crystal & case & method & remark & σ$_{max}$ (total electron-impact ionization) [Å²] & peak position of the electron-impact ionization cross section [eV] \\
\hline
gaseous TiCl(OH) & name: chloro(hydroxo)titanium & binary-encounter-Bethe (BEB) theory on G0W0 levels//ωB97X-D3(BJ) & not checked against measurements & 9.81 & 74 \\